Task: estimate the RPBE ΔSCF on r2SCAN+rVV10 geometries result for a surface Co atom (bonded to 7 Si, and to Si of the adsorbate; 0.4 Å below the adsorbate-free surface's top heavy atom) beside reacted SiH(NMe2)3 (split into C6H18N3Si (on Co and Si) and H (on Co)) on CoSi2(111) without adsorbates, its outer trilayer consisting of one Co plane between two Si planes (coverage = 0.91/nm2) (remark: its lab check passed, but had no case like this; its calibration, in a metal, may not carry over; other products may be lower).
Answer: Co 2p3/2 BE (vs. EF, one-point calibration to experiment) 778.91 eV